| formula | case | functional | intrinsic atomic orbital charge on Sr [e] | intrinsic atomic orbital charge on the SO4 ligand [e] | mean intrinsic atomic orbital charge per water ligand [e] | intrinsic atomic orbital charge on the hydroxide ligand [e] | intrinsic atomic orbital charge on the most positive H [e] |
|---|---|---|---|---|---|---|---|
| Sr(SO4)(OH)(H2O)5⁻ (aq) | capped trigonal prismatic, singlet, ligand bound by 1 sulfuryl O; ligand, in any protonation state: sulfate | ωB97M-V/SMD//B3LYP-D4 with no outer waters | 1.79 | -1.76 | -0.04 | -0.82 | 0.427 |